DFT results

rev-vdW-DF2//r²SCAN+rVV10 run on clean Cu(111), RuO4 adsorbed on a full inhibitor layer of thiophene (bound by thiophene → C4H3S* + ½ H2; 4.7 per nm²), in-plane cell area 1.48 nm² (remark: not checked against measurements; it binds more strongly between the inhibitors; the adsorbed precursor is ionized, so this holds only at about one per cell) finished: molecular adsorption energy (negative if bound) = -0.84 eV